Simulation summary

With transition-state theory on RPBE//r2SCAN+rVV10, we obtain for the etch step *GaF + HF(g) → *GaF-F + H (on 1 Sb), where F is shared with Ga (HF splitting its H-F bond; once the site has reacted with 1 HF) on bare (110)-oriented GaSb substrate (periodic slab with a lateral area of 1.58 nm²) (remark: not checked against measurements) a log10 of the elementary-step rate per free surface site in s⁻¹ from the gas at p = 1 Torr and T = 250 °C of -0.6, a log10 of the elementary-step rate per free surface site in s⁻¹ from the gas at p = 1 Torr and T = 600 °C of 0.7, a log10 k (k in s⁻¹, reaction from the adsorbed state, 25 °C) of 1.7, a log10 k (k in s⁻¹, reaction from the adsorbed state, 250 °C) of 6.5 and a log10 k (k in s⁻¹, reaction from the adsorbed state, 600 °C) of 9.1.

Calculations on a Cl-on-O substitution paired with a Zr-on-Al substitution in sapphire (Al2O3) (charge 0, spin 1, about C1 symmetry, nucleus: O with 3 Al at 1.78 to 1.92 Å and 1 Zr at 2.11 Å, 2.11 Å from the atom with the most spin) with PBEsol on HSE06 geometries (remark: the ground state is unsure; the sign means little, as η is near 1) yield a quadrupolar coupling constant χ of oxygen-17 of 2.03 MHz.

With binary-encounter-Bethe (BEB) theory on G0W0 levels//ωB97X-D3(BJ), we obtain for gaseous Nb(NtBu)F2 (name: (tert-butylimido)difluoroniobium) (remark: not checked against measurements) a maximum total electron-impact ionization cross section of 20.5 Å² and an electron impact energy at maximum σ_ion of 81 eV.

With rev-vdW-DF2, we obtain for the band of the rock of CH3 bonded to N (mixed with the rock of CH3 bonded to C; the lower in wavenumber of 2 such; 4 modes per cell) at the reacting site after the step N-H* + Hf(NEtMe)4 → N-Hf(NEtMe)3* + HNEtMe on AlN(10-10) surface with each top-layer Al capped by one NH2 and each top-layer N by one H (lateral cell size 0.9 nm²) (remark: not checked against measurements; the product may have lower forms) an out-of-plane IR intensity per cell of 3.0 km/mol.

With transition-state theory on HSE06-D3(BJ)//r2SCAN+rVV10, we obtain for the reaction Si2H6(g) → SiH3* + SiH3* (dissociative adsorption; SiH3 goes to the Sb atom and SiH3 to the Al atom) at two bonded surface atoms (bare Al and bare Sb) on clean AlSb(110) surface (1.61 nm² slab cell) (remark: r2SCAN+rVV10 missed its lab check on barriers) a common logarithm of the barrier-crossing frequency per free site, in s⁻¹, from the gas at 1 Torr and 400 °C of -2.5, a common logarithm of the barrier-crossing frequency per free site, in s⁻¹, from the gas at 1 Torr and 550 °C of -1.7, a common logarithm of the barrier-crossing frequency per free site, in s⁻¹, from the gas at 1 Torr and 700 °C of -1.1, a log10 of the surface reaction rate constant in s⁻¹, starting from the adsorbed state, at 400 °C of 2.2, a log10 of the surface reaction rate constant in s⁻¹, starting from the adsorbed state, at 550 °C of 4.1 and a log10 of the surface reaction rate constant in s⁻¹, starting from the adsorbed state, at 700 °C of 5.4.

Calculations on a Zn atom (bonded to 4 O; to 3 O without the defect; 2.45 Å from the defect) at interstitial H (charge -1; as a hydroxyl; nearest metals Zn at 2.4 Å, Zn at 2.5 Å, Zn at 2.6 Å, Zn at 2.6 Å and Ga at 3.2 Å) in amorphous gallium zinc oxide with an atomic Ga:Zn ratio of 1:2 with r2SCAN (remark: such values missed their lab check; a learned potential made the glass; metals trap two of the electrons, and in HSE06 such forms are almost never as stable as charge +1; includes a lasting rearrangement of the glass; the sign means little, as η is near 1) yield a C_Q (e²qQ/h) of ⁶⁷Zn of 24.1 MHz and a η_Q of 0.96.

Calculations on the gas-phase ion-pair formation e⁻ + SnMe3(NMe2) → SnMe3⁻ + NMe2⁺ (rearranged) + e⁻ with r2SCAN-D4//ωB97X-D3(BJ) (remark: not checked against measurements) yield a thermochemical reaction threshold ΔE(0 K) of 6.90 eV.

Calculations on the etch step (*N)2(*NH)Si(OH) + H2O(g) → (*N)(*NH)Si(OH)2 + *NH (H2O breaking the Si-N back bond (to *N), with a neighbouring group of the surface as the proton's relay) on non-crystalline Si3N4 with surface concentrations [NH2] = 4.3 nm⁻² and [NH] = 4.3 nm⁻² (Si center, neighbors before reaction O (1.64 Å), N (1.71 Å), N (1.79 Å) and N (1.86 Å), scission of the 1.86 Å bond, 1.16 nm² cell) with HSE06-D3(BJ)//r2SCAN+rVV10 (remark: its edge-sharing tetrahedra may be unusually reactive; one patch of a glass that a learned potential made; one site of one small amorphous model; the surface is metastable, as it has a lower form) yield a calculated E_g of the thin slab with adsorbed products, surface states included of 4.52 eV.

Calculations on an O atom (bonded to 3 Al at 1.81 to 1.88 Å; 4.8 Å into the amorphous Al2O3 from the interface) in a stack of amorphous Al2O3 on amorphous InGaZnO4 with HSE06 ΔSCF (remark: atoms' shifts narrowly missed their lab check; one small model of the interface) yield an O 1s binding energy shift relative to the average inside the amorphous Al2O3 of -0.48 eV.

Calculations on SiBrCH3 on Mo(110) with RPBE//rev-vdW-DF2 (remark: the same calculation in rev-vdW-DF2 missed its lab check; some starts fell apart, so it may be short-lived) yield an E_f (vs. CH4(g), SiH4(g), HBr(g), H2(g)) of -1.01 eV.

Calculations on a free-standing 1.26 nm diameter [111] nanowire of ScAl in Pm-3m (38 atoms per repeat, as Al19Sc19) with r2SCAN (remark: partly reconstructed from the ideal cut; magnetic here, unlike the bulk, perhaps spuriously; functionals differ widely on its moments) yield an electronic density of states at the Fermi energy, N(E_F) of 0.615 states/(eV atom).

Calculations on the reaction Si-O + HCl → Si-Cl + H-O of one molecule with one Si-O bond in borophosphosilicate glass (Si28B6P4O75, B:P:Si = 3:2:14) (one site selected for a low-lying product, d(Si–O) = 1.6 Å, ∠Si–O–B = 140°, attacked Si with 4 O neighbors, leaving O with 1 B and 1 Si) with transition-state theory on r2SCAN+rVV10 (remark: not checked against measurements; the glass is a bond-switching model; rough, as the saddle's unstable mode wasn't resolved; no tunnelling or back reaction) yield a log₁₀(k_0/s⁻¹) at 25 °C, with the zero-point term absorbed into the prefactor k_0 of 11.1, a log₁₀ of the elementary-step rate constant in s⁻¹ once the molecule has reached the bond, at 400 °C of -2.7, a log₁₀ k_eff (effective rate per bond in s⁻¹, equilibrium with 1 bar gas, 400 °C) of -6.9, a log₁₀(k_0/s⁻¹) at 400 °C, with the zero-point term absorbed into the prefactor k_0 of 11.6, a log₁₀ of the elementary-step rate constant in s⁻¹ once the molecule has reached the bond, at 900 °C of 3.5 and a log₁₀ k_eff (effective rate per bond in s⁻¹, equilibrium with 1 bar gas, 900 °C) of -1.7.